Simulation summary

| compound | space group | system | theory | remark | ballistic conductance per width [G₀/nm] | ballistic conductance per cross-sectional area [×10¹⁵ S/m²] | ratio to the bulk's ballistic conductance per area | ratio to the bulk's conductivity (at the same constant relaxation time) |
|---|---|---|---|---|---|---|---|---|
| niobium arsenide | #109 | free-standing (100) nanofilm (thickness 0.69 nm), 4-atomic-layer slab, ordered Cl adsorption on the top side at a coverage of 2.4 × 10¹⁴ atoms/cm², conduction along [010] at 300 K | r²SCAN | not checked against measurements; a slightly lower magnetic state may exist | 2.74 | 0.306 | 6.07 | 2.82 |